DFT results

YZrNbO$_{6}$ (No. 13) was studied in r2SCAN, where its magnetization M equals 0.00 μ_B/atom.

Within BEEF-vdW against the same mixture relaxed again, Pd$_{9}$Zn$_{3}$B (No. 164) (compare: mixture) is found to have an E(compound) − E(competing-phase mixture) in BEEF-vdW of 32 meV per atom.